Computed values

[DFT-r2SCAN] SrPdP (P63/mmc): 11 component of the elastic stiffness tensor in Voigt notation = 156 GPa, 12 component of the elastic stiffness tensor in Voigt notation = 87.5 GPa, 13 component of the elastic stiffness tensor in Voigt notation = 38.9 GPa, 33 component of the elastic stiffness tensor in Voigt notation = 111 GPa, 44 component of the elastic stiffness tensor in Voigt notation = 32.9 GPa
[DFT-r2SCAN] Ag2Mg2F7 (#227): 11 component of the elastic stiffness tensor in Voigt notation = 139 GPa, 12 component of the elastic stiffness tensor in Voigt notation = 75.8 GPa, 44 component of the elastic stiffness tensor in Voigt notation = 32.2 GPa